| Crystal | Symmetry | Functional | Lowest zone-centre optic mode frequency (negative when imaginary) [cm^-1] |
|---|---|---|---|
| zirconium tetrachloride | I-42m, tetragonal | HSE06+D3 | 50.94 |